First-principles data

* ζ′-Au5Sn, -4.5% biaxial strain parallel to (11-20), zero out-of-plane strain: OFR2 electronic DOS in a window of about ±0.2 eV centered on the Fermi energy 0.268 states/eV per atom